Calculated properties

| crystal | symmetry | system | functional | remark | result |
|---|---|---|---|---|---|
| the reaction HCOOH* → HCOO* + H* on Rh(211) precovered with 9.4 CO per nm² | - | 1.07 nm² cell | rev-vdW-DF2 | not checked against measurements | reaction energy E_rxn, non-interacting separate adsorbates 0.24 eV |
| α-cristobalite SiO2(101) with 4.9 NH2 per nm² | - | etch step (*O)3SiF + HCl(g) → (*O)2SiClF + *OH (HCl breaking the Si-O back bond), 1.63 nm² cell | r²SCAN+rVV10 | the surface is metastable, as it has a lower form; so low a frequency is only rough | ν_imag(TS) (lower bound) 56 cm^-1 |
| Ca segregated at the Σ5 (310)[001] symmetric tilt grain boundary in bcc Mo | - | A = 0.78 nm² per solute | r2SCAN meta-GGA | not checked against measurements | segregation energy to the free surface, referenced to a substitutional solute in bulk Mo, most favourable site on either fracture surface (negative favours segregation) -4.54 eV |
| polar o-HfO2 co-doped on the cation sublattice with Sr (6.25%) and Nb (12.5%) | - | at zero stress, one Hf26Nb4Sr2O64 SQS realization, spatially uniform switching, roles of polar and spacer layers exchanged | r²SCAN+rVV10 | this method missed its lab check; real films switch at far lower fields | forward intrinsic coercive field (maximum-slope estimate from the switching path) 10.0 MV/cm; backward intrinsic coercive field (maximum-slope estimate from the switching path) 8.6 MV/cm |
| AlN(0001), with three F for every four top Al atoms | - | Si atom (bonded to 4 Cl, and to F of the surface) of intact adsorbed SiCl4, coverage 1.00 per nm² | HSE06 ΔSCF on r²SCAN+rVV10 geometries | its lab check passed, but had no case like this; the slab has an unscreened polarization field; the slab's own field lowers the top's lines by roughly 0.55 eV against the substrate's; at best metastable, as a reacted form is lower; a bond of the surface opens | Si 2p3/2 BE (vs. E_vac of the adsorbate-free surface, one-point calibration to experiment) 111.29 eV |
| shorted metal-ferroelectric-metal structure of Pca2_1 Hf0.5Zr0.5O2(001) with O-terminated RuO2(100) as top and bottom electrodes | - | 8 cation planes thick, ordered alloy, rutile RuO2 strained to fit the film, abrupt single-domain model, polarization counted from cubic fluorite, with 1 O added for each outermost cation at its top interface, polarized away from the top interface | LDA on r²SCAN+rVV10 geometries | not checked against measurements; sensitive to spin; sensitive to spin in the reference capacitor; the reference film became distorted at an interface | change in the top electron barrier on going from the stoichiometric to the off-stoichiometric interface 0.20 eV |
| H-containing amorphous SiOCN (11 at.% H, simulated as Si40O40N18C10H14) | - | reaction Si-C + HBr → Si-Br + H-C of one molecule with one Si-C bond, scission of a representative 1.84 Å bond, with 1 O and 3 C around the attacked silicon and 2 H and 2 Si around the leaving carbon, whose other bonds lie 105°, 109° and 114° from it | r²SCAN+rVV10 | barely checked against measurements; the glass is a bond-switching model; probably about 0.2 eV too low, to judge by coupled cluster on molecules; the highest of 2 saddles; a higher saddle may lie on the way | transition-state energy relative to the gas-phase molecule and pristine glass 2.42 eV; energy barrier relative to the most stable pre-reaction complex at the bond 3.02 eV |
| amorphous Al2O3 with 7.2 OH per nm² | - | O atom (bonded to C and Hf; one of 3 alike) of intact adsorbed Hf(OEt)4, coverage 0.45 per nm² | HSE06 ΔSCF on r²SCAN+rVV10 geometries | its lab check passed, but had no case like this; one small patch, and a learned potential made the glass; the surface is metastable, as it has a lower form; a bond of the surface opens | O 1s BE (vs. E_vac of the adsorbate-free surface, one-point calibration to experiment) 535.35 eV; O 1s binding energy shift relative to the substrate peak -0.64 eV |
| MgO | Fm-3m | Al on Mg's site next to N on O's site, charge +1, spin 1/2, about C2v symmetry, nucleus: Mg with 5 O at 2.05 to 2.13 Å and 1 N at 2.16 Å, 2.16 Å from the atom with the most spin, mean of 4 alike | DD-PBE0 on HSE06 geometries | the isotropic part lacks core polarization | isotropic HFCC of magnesium-25 -1.13 MHz; anisotropic ²⁵Mg hyperfine coupling constant b (A∥ = a + 2b) -1.10 MHz |
| clean Co(0001) surface | - | C atom (bonded to 3 H and C) of intact adsorbed BuOH, surface coverage 1.19 nm⁻² | RPBE ΔSCF on r²SCAN+rVV10 geometries | its lab check passed, but had no case like this; the hole is probably overscreened in this small cell | C 1s binding energy (referenced to the Fermi level, calibrated to one measured line) 284.83 eV |
| gaseous InF2Cl | - | name: chlorodifluoroindium | G0W0@ωB97X-D3(BJ)//ωB97X-D3(BJ) | not checked against measurements | binding energy of occupied level 2 counted down from the HOMO, degenerate levels counted once 12.8 eV; binding energy of occupied level 3 counted down from the HOMO, degenerate levels counted once 13.6 eV; binding energy of occupied level 4 counted down from the HOMO, degenerate levels counted once 14.3 eV; binding energy of occupied level 5 counted down from the HOMO, degenerate levels counted once 14.8 eV; binding energy of occupied level 6 counted down from the HOMO, degenerate levels counted once 14.8 eV; binding energy of occupied level 7 counted down from the HOMO, degenerate levels counted once 16.5 eV |
| C solute at the bcc W Σ13 (431)[-111] STGB | - | interstitial occupancy, solute areal density of 0.98×10¹⁴ cm⁻² | PBEsol + Landauer transport | the same calculation in r2SCAN missed its lab check on pure metals' clean boundaries; the functionals differ widely on the added resistance; may not be converged | solute contribution to the specific grain boundary resistance 0 fΩ m²; resistance-area product 1.32 fΩ m²; mean electron reflection probability 54.6 %; Landauer conductance per unit area 0.4122 ×10¹⁵ S/m² |
| Ni/Cu(110) (single adatom, 3% biaxial compression) | - | - | GGA-PBEsol | the same calculation in r2SCAN+rVV10 missed its lab check on metal adatoms | adsorption energy referenced to the isolated gas-phase atom (negative if bound) -4.509 eV |
| 4H-SiC | P63mc | S on C's site next to a vacancy of Si, 4H polytype, charge 0, spin 1, on the hexagonal site of C and the hexagonal site of Si, about Cs symmetry, nucleus: C with 4 Si at 1.88 to 1.90 Å, 2.95 Å from the atom with the most spin, mean of 2 alike | r²SCAN on HSE06 geometries | in a test radical the isotropic part was over 25% off the all-electron value | isotropic HFCC for ¹³C 8.78 MHz; b(¹³C) (where A∥ = a + 2b) 2.51 MHz |
| a shorted capacitor of polar (Pca21) Hf0.5Zr0.5O2 (001) between Mo(110) electrodes | - | 8 cation planes thick, ordered alloy, bcc Mo strained to fit the film, abrupt single-domain model, polarization counted from cubic fluorite, with Nb in place of the metal of the electrode's first plane at its top interface | RPBE on r²SCAN+rVV10 geometries | not checked against measurements | Φ_Bn(P↑) − Φ_Bn(P↓), averaged over both interfaces 0.04 eV; [E(P↑) − E(P↓)]/A 0.39 J m-2 |
| vitreous InGaZnO4 | - | one Ne atom, at one cell's bottleneck, in a ring of 1 Ga, 1 In, 2 Zn and 4 O atoms, centred 1.48 Å from the nearest atom of the undisturbed glass, closest contact Ne to O 2.21 Å, at the transition state | r²SCAN+rVV10 | a learned potential made the glass; bonds of the glass change | net Bader charge of the neon atom -0.06 e; greatest distance moved by any atom of the glass 2.23 angstrom; host strain energy 1.47 eV; deformation energy E_def remaining after guest removal 0.98 eV |
| gas-phase dissociation AlMe2(NC4H8)⁻ → AlMe2 + NC4H8⁻ | - | ligand: pyrrolidino | ωB97M-V//ωB97X-D3(BJ) | not checked against measurements; the ion is at best metastable | ΔE_diss(0 K) 3.31 eV |
| aminated (001) surface of monoclinic HfO2 with 3.8 bridging NH2 and 3.8 bridging OH groups per nm² | - | surface Hf atom (bonded to 5 O and N, and to O of the adsorbate; 1.2 Å below the adsorbate-free surface's top heavy atom) beside intact adsorbed EtOH, surface coverage 0.95 nm⁻² | HSE06 ΔSCF on r²SCAN+rVV10 geometries | its lab check passed, but had no case like this; the surface is metastable, as it has a lower form; its calibration, in a metal, may not carry over; less sure for a transition metal in a compound | Hf 4f7/2 BE (vs. E_vac of the adsorbate-free surface, one-point calibration to experiment) 20.62 eV |
| transition state for diffusion of F into the Ni-terminated δ-Ni2Si(100) surface | - | axes b < a < c, the most weakly bound atom of an adsorbed layer of 9.6 F atoms/nm² (5 per cell), with the others left on the surface, between its most stable site on the surface and that up to 2.15 Å deep | rev-vdW-DF2 | the layer reconstructs the surface, and other reconstructions may be lower; the saddle leads to a state with another adatom moved | maximum host-atom displacement induced by all F atoms in the cell 1.22 angstrom; energy cost of the host-lattice distortion caused by all F atoms in the cell together 2.46 eV |
| rhombohedral YOF | - | point defect As_O | r²SCAN with HSE06 band edges | an unsure finite-size correction; the carriers may be the host's own; a charge may not be stable; the host's gap may be too narrow; this method missed its lab check | transition level (7+/5+) above E_v 0.95 eV; transition level (7+/5+) below E_c 5.69 eV |
| CH3 adsorption on CoAl(110) terminated by both Al and Co, bearing 7.7 preadsorbed CH3 per nm² | - | periodic surface cell of 0.91 square nanometres | rev-vdW-DF2 | this method missed its lab check on clean surfaces; the program warned about an electronic state | adsorption energy E_ads (negative = bound) -1.29 eV; shift in adsorption energy vs. the clean surface (positive if weaker) 1.01 eV |
| clean InP(111)A-2×2 | - | neutral Sb atom on P's site, 1.80 nm² cell | r²SCAN+rVV10 | - | mean length of the Sb atom's bonds to the host (in the second atomic layer (a fourfold site)) 2.83 Å; mean length of the Sb atom's bonds to the host (in the second atomic layer (a threefold site)) 2.81 Å; mean length of the Sb atom's bonds to the host in the fourth atomic layer 2.78 angstrom; mean Sb-host bond distance (Sb in the 6th atomic layer) 2.75 angstrom |
| non-crystalline In-Ga oxide of metal composition In:Ga = 1:5 | - | defect-free, melt-quenched sample 8 | r²SCAN ΔSCF | such values missed their lab check; a learned potential made the glass | shift in mean XPS binding energy difference (O 1s − In 3d), referenced to crystalline In2O3 0.29 eV; change in mean [BE(O 1s) − BE(Ga 2p)] vs. crystalline β-Ga2O3 -0.17 eV |
| W2N | I4_1/amd, No. 141 | - | PBEsol on rescaled r²SCAN geometries | not checked against measurements | bulk ballistic conductance per unit area along [1-1-1] at 300 K 0.842 ×10¹⁵ S/m² |